First-principles data

scandium cobalt germanide ScCoGe [Pnma] by r2SCAN meta-GGA -> net spin moment 0.00 μB/atom
lanthanum oxide La$_2$O [P4/mmm] by rev-vdW-DF2 -> net spin moment 0.00 μB/atom
sodium samarium molybdenum oxide NaSmMo$_2$O$_8$ [I$\bar{4}$] by HSE06 hybrid DFT (remark: 4f moments left out) -> net spin moment 0.00 μB/atom
AsLaP$_4$ [P2$_1$/m] by r2SCAN meta-GGA -> net spin moment 0.00 μB/atom
hafnium molybdenum antimonide HfMoSb$_4$ [Cm] by r2SCAN meta-GGA -> net spin moment 0.00 μB/atom
scandium gallium antimonide Sc$_5$Ga$_2$Sb$_2$ [Cmce] by r2SCAN meta-GGA (remark: the magnetic order is undecided) -> net spin moment 0.10 μB/atom
strontium beryllium oxide SrBe$_3$O$_4$ [P$\bar{6}$2c] by r2SCANh -> net spin moment 0.00 μB/atom
Nb3Al2N [P4132] by r2SCAN meta-GGA -> net spin moment 0.00 μB/atom
BiCuW2O8 [P-1] by r2SCAN+rVV10 -> net spin moment 0.00 μB/atom
strontium gallium oxide Sr$_3$Ga$_4$O$_9$ [P$\bar{1}$] by r2SCAN+rVV10 -> net spin moment 0.00 μB/atom
Ti(NO3)4 [P21/c] by r2SCAN+rVV10 -> net spin moment 0.00 μB/atom
titanium copper silicide Ti$_2$CuSi$_4$ [Cmcm] by r2SCAN meta-GGA -> net spin moment 0.00 μB/atom
titanium cobalt antimonide Ti$_5$CoSb$_2$ [I4/mcm] by r2SCAN meta-GGA -> net spin moment 0.34 μB/atom
hexagonal delafossite CuO$_2$Y by r2SCANh -> net spin moment 0.00 μB/atom
gallium selenide Ga$_2$Se$_5$ [C2/m] by rev-vdW-DF2 -> net spin moment 0.00 μB/atom
praseodymium ruthenium iridium silicide Pr$_2$RuIrSi$_2$ [P$\bar{4}$m2] by r2SCAN meta-GGA (remark: 4f moments left out) -> net spin moment 0.00 μB/atom